crystal  symmetry  case  observed  method  result
Mn5Fe4Rh  P4/mmm  -  -  PBEsol  heat of formation 0.07 eV atom⁻¹
ZrInAl2  P4/mmm  -  -  HSEsol+SOC  cell volume per atom 18.3 Å³ per atom
sodium hydroselenide  P21/m  -  NaHSe (II, R-3m): formation enthalpy -27.8 kcal/mol  r2SCAN  heat of formation -0.71 eV atom⁻¹
MgNbOsAl  F-43m  -  -  vdW-DF  B0 160 GPa
AgCu  P4/mmm  -0.75% uniaxial strain along [110]  -  OFR2  near-Fermi-level density of states (DOS, window half-width ≈ 0.2 eV) 0.285 states/eV per atom; average band velocity magnitude at EF 10.02 10⁵ m/s; energy relative to the unstrained structure 0.206 meV per atom; tension-positive uniaxial stress -0.469 GPa
Cd3Mg3S2Te4  P3m1  -  -  PET-OMat-S (machine-learned potential)  G_VRH 13.10 GPa; Young's modulus (Voigt–Reuss–Hill average) 35.32 GPa; elastic stiffness constant C11 57.34 GPa; elastic stiffness constant C12 31.57 GPa; elastic stiffness constant C13 26.51 GPa; elastic stiffness constant C33 64.46 GPa
Hf3Pd2Al3  P-62m  -  -  HSE03  near-Fermi-level density of states (DOS, window half-width ≈ 0.2 eV) 0.469 states/eV per atom
O1-nickel(IV) oxide  -  started as P-3m1  -  rev-vdW-DF2  B0 73 GPa
Ca6HfS8  Fm-3m  -3% uniaxial strain along [111]  -  MACE-MPA-0 (machine-learned potential)  energy relative to the unstrained structure 4.924 meV per atom; tension-positive uniaxial stress -2.110 GPa
CoPt  Pmma  at 20 GPa  CoPt (CuAu type, P4/mmm) at ambient pressure: saturation moment per atom 1 μB (0 K, ordered state)  LDA (VWN)  magnetization M 1.08 μ_B/atom
BeSc2SiN4  I-42m  -  -  mBJ  harmonic average of the effective mass of holes over crystal directions 1.984 m_0
BaEuCu2Se2F2  P4mm  +2% biaxial strain in the (001) plane  -  PBEsol  calculated VBM–CBM gap 0.00 eV